With DFT-r2SCAN, we obtain for GdNbO4 [#13] a Nb quadrupolar coupling constant C_Q (absolute value) of 92.7 MHz and a highest zero-field quadrupole resonance frequency of the Nb nuclei of 15.4 MHz.